Calculated properties

| crystal | space group | theory | result |
|---|---|---|---|
| Mo2CSi | Pmn21 | MACE-MPA-0 (machine-learned potential) | formation energy from the elements -0.09 eV/atom |
| YLaLi2Te4 | P2/m, no. 10 | r2SCAN meta-GGA | lowest q = 0 optical phonon frequency ν_opt (minus sign if imaginary) 45.75 1/cm; relative permittivity εr (electronic contribution, averaged over directions) 7.250; mean long-wavelength refractive index 2.693 |